First-principles data

| Crystal | Case | Method | Interatomic distance d_N–Zn from the defect N, averaged over 2 adjacent Zn atoms [Å] | Interatomic distance d_F–Zn from the defect F, averaged over 3 adjacent Zn atoms [Å] | Total spin moment m$_{spin}$ [μB] |
|---|---|---|---|---|---|
| ZnO | (N$_{\mathrm{O}}$–F$_{\mathrm{O}}$) defect complex, Cs geometry, charge q = +1 | r2SCAN meta-GGA | 1.909 | 2.142 | 1 |